As2 Ge2 K1 Na1 in P3m1, trigonal; HSE06; theoretical min. direct gap 1.054 eV